Calculated properties

Cs3SbAsI9 (P3m1)
functional: PET-OMat-S (machine-learned potential)
Voigt–Reuss–Hill shear modulus: 4.02 GPa
Hill Young's modulus EH: 10.30 GPa
maximum zone-centre vibrational frequency of the computational cell: 169.2 cm-1
ΔH_mix relative to Cs3Sb2I9 (P-3m1) and Cs3As2I9 (P-3m1): -0.802 meV/atom
Poisson's ratio (Voigt–Reuss–Hill average): 0.280
aggregate compressional wave velocity VP: 1.749 km/s

LaSi2NbO8 (I-4m2)
functional: MACE-MPA-0 (machine-learned potential)
Voigt–Reuss–Hill shear modulus: 54.73 GPa
Hill Young's modulus EH: 147.6 GPa
c11: 268.4 GPa
c12: 46.74 GPa
c13: 122.9 GPa
c33: 417.0 GPa

Mg2Si2AsP3 (C2)
functional: PET-OMat-S (machine-learned potential)
Voigt–Reuss–Hill shear modulus: 31.29 GPa
Hill Young's modulus EH: 81.24 GPa
maximum zone-centre vibrational frequency of the computational cell: 460.6 cm-1
ΔH_mix relative to MgSiP2 (I-42d) and MgSiAs2 (I-42d): 2.220 meV/atom
Poisson's ratio (Voigt–Reuss–Hill average): 0.298
aggregate compressional wave velocity VP: 6.485 km/s

MgCd2ZnHg2O6 (Cm)
functional: SevenNet-l3i5 (machine-learned potential)
Voigt–Reuss–Hill shear modulus: 21.02 GPa
Hill Young's modulus EH: 58.72 GPa
maximum zone-centre vibrational frequency of the computational cell: 490.1 cm-1
ΔH_mix relative to MgCd2Zn3O6 (Cm) and MgCd2Hg3O6 (Cm): 5.304 meV/atom
Poisson's ratio (Voigt–Reuss–Hill average): 0.397
aggregate compressional wave velocity VP: 4.168 km/s